With r²SCAN, we obtain for NbAl3 in I4/mmm (D022 structure, in shear on (001) along [010], other stresses relaxed) a strain normal to the plane (at 1.4% shear strain) of 0.0 %, a strain normal to the plane (at 3.5% shear strain) of 0.1 %, a strain normal to the plane (at 7% shear strain) of 0.4 %, a strain normal to the plane (at 10.5% shear strain) of 0.9 %, a strain normal to the plane (at 14% shear strain) of 1.6 % and a strain normal to the plane (at 17.5% shear strain) of 2.4 %.
With B2GP-PLYP-D3(BJ)//ωB97X-D3(BJ), we obtain for the ion-pair process e⁻ + BH2(NiPr2)(g) → BH2⁻(g) + NiPr2⁺(g, rearranged) + e⁻ (remark: not checked against measurements; a ground state's spin is unsure) a thermochemical threshold energy at 0 K of 9.96 eV.
Calculations on the H-covered 4H-SiC(0001) face (H:Si = 1:1 in the top layer) after 12.2 H per nm² are replaced by Cl (0.98 nm² surface cell) with HSE06//r2SCAN+rVV10 (remark: a rebuilt layer, which a real surface needn't reach; on the hexagonally stacked one of this polytype's two terraces; r2SCAN+rVV10 missed its lab check on level shifts) yield a shift of the vacuum level from the unmodified surface (against the potential deep in the slab) of 0.76 eV.
With r2SCAN with HSE06 band edges, we obtain for boron-site gold (Au(B)) in Al7BN8 in No. 8 (atomically ordered alloy) a lowest stable charge of -2 e.
With harmonic transition-state theory on RPBE//rev-vdW-DF2, we obtain for H2* dissociation to 2 H* on tetragonal-phase WSi2(112) (Si-terminated, 7.2 F/nm² precoverage) (surface cell area 1.24 nm²) (remark: the surface itself rearranges; may include a further rebuilding of the surface) a log10 of the forward rate constant in s⁻¹ (200 °C) of -1.6, a log10 of the forward rate constant in s⁻¹ (300 °C) of 0.4, a log10 of the forward rate constant in s⁻¹ (400 °C) of 1.8, a log10 of the backward rate constant in s⁻¹ (300 °C, per site at unit coverages) of -0.2 and a log10 of the reaction probability per collision from the gas (300 °C, if the layer doesn't block it) of -12.5.
Calculations on the oxidation of the Si–Si bond in the silicon cluster model Si(SiH3)F2-SiH3 by HO2⁻ in aqueous solution (1 M etchant, +6 explicit H2O, multi-step oxidation) with PBE0-D3(BJ)/SMD//B3LYP-D4 (remark: this method missed its lab check; the change with temperature is unreliable; another of the molecules may react from a side branch more easily) yield a log10 of the Eyring rate per bond in s⁻¹ (80 °C, 1 mol/L of etchant) of 8.0.
With r2SCAN with a full core hole, we obtain for an O atom (of a hydroxyl; neighbours Zn at 2.02 Å (which has 4 O), In at 2.18 Å (6 O), In at 2.37 Å (6 O); H at 0.992 Å; 0.99 Å from the defect) at interstitial H (charge +1; as a hydroxyl; nearest metals Zn at 2.4 Å, In at 2.6 Å, In at 2.7 Å, In at 3.0 Å and In at 3.1 Å) in amorphous ternary oxide containing indium and zinc in a mole ratio of 5 to 1 (remark: such values missed their lab check; a learned potential made the glass) a shift of the onset of the O K-edge absorption (relative to the same atom without the defect) of 1.65 eV and a shift of the centroid of the O K-edge absorption (relative to the same atom without the defect) of 1.08 eV.
Calculations on Bi on Ta's site in Ta5N6 in P63/mcm (the lowest of the inequivalent sites) with RPBE on r2SCAN geometries (remark: not checked against measurements) yield a solution energy (against bulk Bi and bulk Ta) of 6.30 eV.
Calculations on Zn on Sn's site next to Zn on Sn's site in rutile SnO2 in P42/mnm (charge -3, spin 1/2, about Cs symmetry, nucleus: Zn with 6 O at 2.05 to 2.21 Å, part of the defect, 2.21 Å from the atom with the most spin) with PBEsol on HSE06 geometries (remark: a mean over unlike nuclei or directions; another electronic state than HSE06's; the isotropic part lacks core polarization) yield an isotropic ⁶⁷Zn hyperfine coupling a of -15.2 MHz and an axial ⁶⁷Zn hyperfine coupling b (A∥ = a + 2b) of -1.85 MHz.
With r2SCAN-D4 on a saddle from the learned potential OrbMol-v2, we obtain for the oxidative addition reaction CuI + CH3CH2I → Cu(C2H5)I2 in the gas phase (remark: not checked against measurements; DFT didn't confirm this saddle; backside and radical paths weren't searched) a transition-state electronic energy relative to the separated reactants (singlet path) of -93.8 kJ/mol.
Calculations on an O vacancy (charge +2; 0.3 Å into the amorphous Hf0.5Zr0.5O2 from the interface; nearest its centre are O at 1.5 Å, Zr at 2.0 Å and Si at 2.1 Å) in a stack of amorphous Hf0.5Zr0.5O2 on amorphous SiO2 with PBEsol on HSE06 geometries (remark: atoms' shifts narrowly missed their lab check; one small model of the interface; includes a wider rearrangement of the stack; atoms move off their sites) yield an initial-state O 1s binding-energy shift caused by the defect (one atom 3.0 Å from the defect's centre, the lower in value of 2 sorts there) of 0.37 eV, an initial-state O 1s binding-energy shift caused by the defect (one atom 3.0 Å from the defect's centre, the higher in value of 2 sorts there) of 0.58 eV, an initial-state O 1s binding-energy shift caused by the defect (one atom 3.2 Å from the defect's centre, the lower in value of 2 sorts there) of 0.38 eV, an initial-state O 1s binding-energy shift caused by the defect (one atom 3.2 Å from the defect's centre, the higher in value of 2 sorts there) of 0.48 eV, an initial-state Si 2p binding-energy shift caused by the defect (one atom 3.2 Å from the defect's centre) of 1.82 eV and an initial-state Hf 4f binding-energy shift caused by the defect (one atom 3.4 Å from the defect's centre) of 0.29 eV.
Calculations on anatase TiO2:In,W (2 In and 1 W at Ti sites, 16-formula-unit cell) (lowest in energy of the arrangements tried, relaxed to σij = 0, C2 space group, ideal anatase frame with a ≤ b, one domain, fixed-strain response at 0 K) with PBEsol (remark: the same calculation in r2SCAN+rVV10 missed its lab check; seems to include a switch that may be irreversible; the cell is polar, so this may be a frozen ferroelectric's response) yield a permittivity between fields of ±1 MV/cm (along b) of 84.2, a polarization induced by 1 MV/cm (along b, in the stiffer sense) of 4.57 μC/cm², an energy density stored at 1 MV/cm (along b, in the stiffer sense) of 2.25 J/cm³, a polarization induced by 1 MV/cm (along b, in the softer sense) of 10.16 μC/cm² and an energy density stored at 1 MV/cm (along b, in the softer sense) of 2.42 J/cm³.
With RPBE on r2SCAN geometries, we obtain for an extra K atom in amorphous Ru37Ta37N26 (relaxed from the largest voids, mean over sites) (remark: the same calculation in r2SCAN missed its lab check; a learned potential made the glass; other atoms move most in some hops; single hops understate the barrier to diffusion) a barrier of the easiest single hop of 2.17 eV and a solution energy at the easiest hop's saddle (against bulk K) of 5.11 eV.
Calculations on Co in place of Ni at the NiAl(110) / TaN(0001) (WC-type, Ta-terminated) coincidence interface (Γ = 1/1.51 atoms/nm², 13:20 interface supercell, twisted by 16.1°, TaN lattice strained 1.5% and -0.6%) with PBEsol (remark: the same calculation in r2SCAN missed its lab check; an idealized interface, with no sites tried inside the TaN; the conductor would break within itself first) yield a Rice-Wang change in the work of separation per solute atom (negative if embrittling) (solute on the NiAl fracture surface) of 0.02 eV.
Calculations on a surface Co atom (bonded to H and 9 Co; level with the adsorbate-free surface's top heavy atom; one of 2 alike) beside the adsorbed product of the step NH3 → NH2* + H* (NH3 dissociates at a bond to H) on clean Co(0001) (coverage 1.19 × 10¹⁴ cm⁻²) with r2SCAN+rVV10 (remark: the product may have lower forms) yield a bond length Co-H of 1.74 Å, a shortest bond length Co-Co of 2.40 Å and a longest bond length Co-Co of 2.50 Å.
Calculations on the first transition state in the aqueous cleavage of the Si-Cl bond of Si(SiH3)3-Cl (a cluster model of silicon after a halogen's etch) by acid hydrolysis with H3O⁺ (4 further explicit waters, etchant at 1 mol/L, associative path; at this point: Si-O forms) with ωB97M-V/SMD//B3LYP-D4 yield a Si-Cl Wiberg bond order (bond to the leaving group) of 0.63, an intrinsic atomic orbital charge on the central Si of 0.26 e, an intrinsic atomic orbital charge on the leaving Cl of -0.49 e and a Si-O Wiberg bond order (forming bond) of 0.17.
With PBE0-D3(BJ) on r2SCAN+rVV10 geometries, we obtain for the reaction Si-O + CH3OH → Si-OCH3 + H-O of one molecule with one Si-O bond in carbon-doped oxide (SiCOH) with one CH3 per Si (amorphous Si22C22O33H66 model) (one bond chosen as representative, 1.62 Å long, coordination 3 O + 1 C at the attacked Si and 2 Si at the leaving O, angle at that O 132°) (remark: the same calculation in r2SCAN+rVV10 missed its lab check on reaction energies; the glass is a bond-switching model) a reaction energy (from the free gas and the empty glass, negative if favourable) of 0.38 eV.
With r2SCAN+rVV10, we obtain for the etch step (*Si)2(*SiCl)SiCl + ClF(g) → (*Si)2SiClF + *SiCl2 (ClF breaking the Si-Si dimer bond) on Si(100)-(2×1), with one Cl on each dimer atom (1.18 nm² cell) (remark: not checked against measurements; the molecule's second half may instead land elsewhere or escape) a reaction energy (from the separated reactants to the product) of -3.85 eV.
With rev-vdW-DF2, we obtain for Me-amd/RuAl(110) (Al/Ru-terminated) (1.01 nm² cell, Me-amd: N,N'-dimethylacetamidinate) (remark: not checked against measurements; the surface itself rearranges; at best metastable in rev-vdW-DF2; a forced packing, past saturation) a mean formation energy per adsorbate (4.9 per nm², against CH4(g), NH3(g) and H2(g)) of 4.65 eV.
Calculations on In dissolved in OsAl in No. 221 (chemical potentials bounded by the elemental phases or spontaneous vacancy formation, competing compounds not considered) with PBEsol on r2SCAN geometries (remark: the same calculation in r2SCAN missed its lab check; this route is in doubt) yield an equilibrium activation energy of diffusion by Os vacancies, from its most stable site (Os-rich) of 4.30 eV, an equilibrium activation energy of diffusion by Al vacancies, from its most stable site (Os-rich) of 6.55 eV, an equilibrium activation energy of diffusion by Os vacancies, from its most stable site (Al-rich) of 3.59 eV and an equilibrium activation energy of diffusion by Al vacancies, from its most stable site (Al-rich) of 8.66 eV.
With r²SCAN, we obtain for fluorine trapped by the titanium vacancy in Ti2CN in No. 141 (F coordinated by 5 Ti and 1 C, host C displaced from the lattice sites) (remark: rough, from a coarse k-mesh) a relaxation volume of 2.8 Å³.
Calculations on Si3H8* → SiH3SiH2SiH2* + H* on the Si-terminated CoSi2(111) surface with 3.6 CO/nm² preadsorbed (surface cell area 1.12 nm²) with RPBE//rev-vdW-DF2 yield a reverse activation barrier from the separately adsorbed products of 1.14 eV and an energy of the transition state relative to the gas-phase reactant of 1.27 eV.
Calculations on a freestanding 0.66-nm-thick (100)-oriented thin film of TaN in No. 225 (3 atomic layers thick, [011] transport direction, T = 300 K) with PBEsol on rescaled r2SCAN geometries (remark: not checked against measurements) yield a ballistic conductance per width of 15.2 G₀/nm, a ballistic conductance per cross-sectional area of 1.80 ×10¹⁵ S/m², a ratio to the bulk's ballistic conductance per area of 1.08 and a ratio to the bulk's conductivity (at the same constant relaxation time) of 0.773.
With ωB97M-V/SMD//B3LYP-D4, we obtain for Sn-O bond scission by aqueous OH⁻ in SnF3-OSi(OH)3 (a model cluster for Sn silicate) (3 more waters included explicitly, 1 mol dm⁻³ etchant, proceeds by hydrolysis) (remark: this method missed its lab check; includes the metal's uptake of water; the metal may hold too few waters; forms with a further bridge, which can be much lower, were left out) an electronic energy of the reactant complex relative to the separated reactants of -297.9 kJ/mol, an electronic energy of the transition state relative to the separated reactants (Sn-O breaks) of -242.2 kJ/mol and an electronic energy of the product complex relative to the separated reactants of -280.7 kJ/mol.
With PBEsol ΔSCF on r2SCAN geometries, we obtain for the vacancy–niobium complex (Vac(O)–Nb(Zr)) in monoclinic ZrO2 in No. 14 (charge +1, on the O site with 3 Zr at 2.05 to 2.16 Å, atom: Zr with 6 O at 2.03 to 2.27 Å, 2.1 Å from the defect) (remark: such values missed their lab check, which had only other elements) a core-level Zr 3d binding-energy shift (relative to the perfect crystal) of -0.47 eV.
With r2SCAN + harmonic transition-state theory, we obtain for a •C≡Si_3 centre near the polar-face 4H-SiC/SiO2 interface (0.8 Å into the 4H-SiC from interface 2, the C face, (000-1), of 4H-SiC against SiO2, total charge 0, reaction: C-H → bare C + H on a nearby anion) (remark: one path at one site in one model; only H's modes are counted; no tunnelling; the same calculation in HSE06 missed its lab check) a kinetic isotope effect on the forward rate, hydrogen over deuterium (at 125 °C) of 1.3 and a kinetic isotope effect on the forward rate, hydrogen over deuterium (at 400 °C) of 1.3.
Calculations on vacancy-assisted lanthanum migration in AuAl2 in No. 225 (substituting for Al, as a complex with a vacant Al site) with optB86b-vdW on r2SCAN geometries (remark: not checked against measurements) yield a solute-vacancy binding energy (positive if they attract) of 1.80 eV.
With r²SCAN, we obtain for an In atom (with a share of the trapped electrons; neighbours O at 2.05, 2.09 and 2.23 Å; nearest metal Ga at 2.62 Å; 2.1 Å from the defect) at an O vacancy holding one H (charge -1; as H on metal; the missing O was bonded to 2 In, 1 Ga and 1 Zn; nearest metals Ga at 2.1 Å, In at 2.1 Å, Zn at 2.5 Å, In at 2.5 Å and In at 3.6 Å) in a-In–Ga–Zn–O with cation ratio In:Ga:Zn = 3:2:1 (remark: a learned potential made the glass; metals trap two of the electrons, and in HSE06 such forms are almost never as stable as charge +1; includes a lasting rearrangement of the glass) a gain of s electrons in the atom's sphere (relative to the same atom without the defect) of 0.14.
Calculations on one impact of a neutral 50 eV Ar atom on clean Ge(100) (p(2×2), buckled dimers) (normally incident on a substrate at 0 K, aimed 0.1 Å off the outermost germanium atom, along a line 0.10 Å from top-layer germanium and 1.87 Å from germanium 1.6 Å beneath the top, depths from the outermost substrate atom, negative on the vacuum side) with r2SCAN molecular dynamics (remark: one trajectory, not a mean) yield a kinetic energy of the projectile (at 0.8 fs) of 50.00 eV, a kinetic energy of the projectile (at 5 fs) of 49.87 eV, a kinetic energy of the projectile (at 9.2 fs) of 49.06 eV, a kinetic energy of the projectile (at 13.5 fs) of 45.42 eV, a kinetic energy of the projectile (at 18.2 fs) of 21.44 eV and a kinetic energy of the projectile (at 20.3 fs) of 3.73 eV.
With r2SCAN-D4/SMD//B3LYP-D4, we obtain for the aqueous Si–Ge oxidation reaction between Cl2 and the SiH2(GeH3)–GeH3 molecular cluster model of SiGe (3 additional explicit water molecules, 1 M etchant, single-step oxidation) (remark: this method missed its lab check; the change with temperature is unreliable; ωB97M-V's barriers for Ge and SiGe are far above those from measured etch rates) a log10 of the Eyring rate per bond in s⁻¹ (80 °C, 1 mol/L of etchant) of 1.3.
With HSE06 on r2SCAN geometries, we obtain for an O atom (bonded to 1 In, 1 Ga and 1 Zn; 3.79 Å from the defect) at an O vacancy with one H 2.5 Å away (charge -1; as H on metal; the missing O was bonded to 2 In, 1 Ga and 1 Zn; the metals nearest to the vacant site are In at 1.8 Å, In at 1.9 Å, Ga at 2.3 Å, Zn at 2.5 Å and Zn at 3.7 Å) in amorphous In-Ga-Zn oxide (In:Ga:Zn = 1:3:2) (remark: such values missed their lab check; a learned potential made the glass; metals trap two of the electrons, and in HSE06 such forms are almost never as stable as charge +1) a quadrupole coupling C_Q of ¹⁷O of 4.14 MHz.
With ωB97X-D3(BJ), we obtain for the insertion channel of the gas-phase SiF2 + W(CH3)6 reaction leading to W(SiF2CH3)(CH3)5 a reaction entropy at 298 K and 1 bar of -168.9 J/(mol K) and a zero-point contribution to the reaction enthalpy of 7.8 kJ/mol.